Calculated properties

| Crystal | Space group | System | Method | Energy of formation [eV/atom] |
|---|---|---|---|---|
| Hf$_2$ZrTi$_2$S$_{10}$ | C2/m, #12 | sheet, number of layers: 1 | r2SCAN+D3(BJ) | -1.66 |